Simulation summary

Q: What does rev-vdW-DF2 give for the band of the umbrella of CH3 bonded to Si (3 modes per cell) at the reacting site before the step O-SiMe3* + BCl3 → O-BCl2* + SiMe3Cl (earlier: SiMe3(NMe2) binds at O-H and loses NMe2 as HNMe2) on hydroxylated (101) face of α-cristobalite SiO₂ with 4.9 OH nm⁻² present as single silanols (computational cell 1.6 nm² in area) (remark: not checked against measurements)?
A: The infrared intensity (per cell, field normal to the surface) is 17 km/mol.